reaction AlCl3* → AlCl2* + Cl* on Al-terminated γ-TiAl(110) precovered with 6.6 I per nm², 1.37 nm² surface supercell by harmonic transition-state theory on optB88-vdW//rev-vdW-DF2 (remark: the same calculation in rev-vdW-DF2 missed its lab check on clean surfaces' barriers; the barrier may be far too high, as the path may not begin at the reactant's lowest pose; the surface itself rearranges; may include a further rebuilding of the surface; any barrier to entering the layer is left out; may be too fast, as any rise to the separated fragments isn't counted) => base-10 logarithm of the reaction probability per incident gas molecule at 300 °C, if not blocked by the layer -5.4
interstitial Fe near the interface of SiO2 on Si(001) (model 2), 1.5 Å into the Si from interface 1, bonded to 4 O at charge +2, bonded to 6 Si at charge -2 by HSE (remark: one site in one model; the defect moves or rebonds away from this site; this method missed its lab check) => isotropic Fe-57 hyperfine coupling constant of the atom with the largest spin density, charge state 0 -23.1 MHz
gaseous CoBr(CO)2, name: bromodicarbonylcobalt by G0W0@ωB97X-D3(BJ)//ωB97X-D3(BJ) (remark: not checked against measurements) => electron binding energy of occupied level 7, numbered downward from the highest with degenerate levels taken together 10.0 eV, electron binding energy of occupied level 8, numbered downward from the highest with degenerate levels taken together 10.9 eV, electron binding energy of occupied level 9, numbered downward from the highest with degenerate levels taken together 10.9 eV, electron binding energy of occupied level 10, numbered downward from the highest with degenerate levels taken together 11.0 eV, electron binding energy of occupied level 11, numbered downward from the highest with degenerate levels taken together 11.2 eV, electron binding energy of occupied level 12, numbered downward from the highest with degenerate levels taken together 11.8 eV
single Cd atom on free-standing ML 1T-SnS2 with a top-bottom S vacancy pair at the shortest possible separation, in its adsorbed configuration by r2SCAN+rVV10 (remark: this method missed its lab check) => distance from the sheet's mid-plane 1.81 Å
wurtzite AlN (P63mc), Zn on Al's site next to a vacancy of Al, net spin 3 μB at charge +1 and 2 μB at charge 0 by HISS (remark: the same atoms are lower as another defect; the spin is unsure; may be a broken-symmetry spin state; from an extrapolated curve; such barriers missed their lab check, and real ones can be far lower) => classical h⁺ capture barrier (CCD curve crossing, q_initial = 0) 0.01 eV
P6₃mc phase of ZnO with 1.39% of its zinc atoms replaced by calcium (5.9×10²⁰ cm⁻³), neutral dopants arranged periodically, fixed undoped r2SCAN cell, without spin-orbit interaction by LAK on r2SCAN geometries (remark: not checked against measurements) => Ω_cell × rms electron–dopant matrix element M_kk′ for k and k′ 0.40 Å⁻¹ apart at 0.54 eV from the band edge 48 eV Å³
LiF (Fm-3m, cubic), under [111] uniaxial tensile stress by r²SCAN (remark: past the first instability in r2SCAN) => transverse strain ε_[1-10] under an applied tensile strain of 32.5% 0.8 %, transverse strain ε_[1-10] under an applied tensile strain of 35% 1.2 %, transverse strain ε_[1-10] under an applied tensile strain of 37.5% 1.7 %, transverse strain ε_[1-10] under an applied tensile strain of 40% 2.2 %, transverse strain ε_[1-10] under an applied tensile strain of 42.5% 2.6 %, transverse strain ε_[1-10] under an applied tensile strain of 45% 3.3 %
Mo(110)/w-Al0.67Sc0.33N(0001)/Mo(110) capacitor in short circuit, 8 cation planes thick, ordered alloy with zigzag chains of the rarer cation, bcc Mo strained to fit the film, abrupt single-domain model, with 1/3 H added for each outermost cation at its top interface, polarized away from the top interface by LDA on r2SCAN+rVV10 geometries (remark: not checked against measurements) => electric field across the film thickness (negative when opposing the polarisation) 1.6 MV/cm
Ge(100)-(2×1), with one OH and one H on each dimer, and every OH on the same side of the row, Al atom (in C2H6Al; bonded to 2 C, and to 2 O of the surface) of the adsorbed product of the step O-H* + AlMe3 → O-AlMe2* + CH4, coverage 0.78 per nm² by r2SCAN+rVV10 (remark: the product may have lower forms) => bonded Al–C distance 1.96 Å, shortest Al–O_surf bond distance 1.76 Å, max. Al-O bond length (adsorbate-substrate) 1.97 Å, height relative to the topmost heavy atom of the surface before adsorption 1.0 Å
O-vacancy defect near the Hf0.5Zr0.5O2(100) (orthorhombic)/Al2O3 (amorphous) interface, 5.1 Å from interface 1 in a-Al2O3, coordinated by 3 Al by TASK (remark: one site in one model; shallow levels aren't counted; a nearby site is lower; a lower state of another sort isn't counted; a lower structure may be missing) => most stable charge state for E_F at the valence band maximum of orthorhombic Hf0.5Zr0.5O2 2 e, favored charge state at E_F = E_C of orthorhombic Hf0.5Zr0.5O2 0.00 e
bulk crystalline LaCl3 (P63/m), etch reaction LaCl3(s) + 2 NMe3(g) → LaCl3(NMe3)2(g) by rev-vdW-DF2//r2SCAN+rVV10 (remark: only r2SCAN+rVV10 has a lab check's verdict) => overall reaction energy per atom removed 0.67 eV
zircon (ZrSiO4), O-site N neighboring Si-site Al, charge +3, spin 1/2, about C1 symmetry, nucleus: Zr with 8 O at 2.02 to 2.44 Å, 3.31 Å from the atom with the most spin by DD-PBE0 on HSE06 geometries (remark: the isotropic part lacks core polarization) => axial hyperfine parameter b of ⁹¹Zr (defined by A∥ = a + 2b) -3.17 MHz
the reaction MoF5* → MoF4* + F* on Si-terminated Mo3Si(110) precovered with 14.8 F per nm², 1.35 nm² cell by RPBE//rev-vdW-DF2 (remark: the layer has a lower arrangement that the search missed; the surface itself rearranges; the layer rearranges into a higher form than its reference, and a lower one may exist; may include a further rebuilding of the surface; only an estimate, as no saddle converged; it binds differently on the clean surface) => coverage-induced shift of the transition-state energy from its clean-surface value, both relative to the gas phase 4.13 eV
zinc blende AlN with Li on 8.33% of the cation sites and Hf on 16.7% of the cation sites, stress-free, one quasi-random Al36Hf8Li4N48 cell by HSE06 on r2SCAN+rVV10 geometries (remark: not checked against measurements) => ΔE_v relative to wurtzite (anion alignment) 0.44 eV, shift of the conduction band minimum from its wurtzite-phase value, referenced to the anions -0.67 eV
near-interface Ge dangling bond backed by three Ge, GeO2 on Ge(111), 1.0 Å into the Ge from interface 1, total charge 0, reaction: Ge• + H2 → Ge-H + H by r²SCAN (remark: one path at one site in one model; may include a change elsewhere in the stack; not checked against measurements) => reaction energy at infinite separation of reactants and products 1.59 eV
La,Gd-codoped polar orthorhombic (Pca2_1) Hf0.5Zr0.5O2 with La on 6.25% and Gd on 6.25% of the cation sites and compensating vacancies on 3.12% of the O sites, unstressed, one Hf14Zr14La2Gd2O62 SQS, +P to −P along the lowest unconstrained path located, 32 f.u. switched by r2SCAN+rVV10 (remark: 4f levels left out) => saddle-point volume per cation site 34.73 Å^3, calculated energy gap (at the transition state) 4.08 eV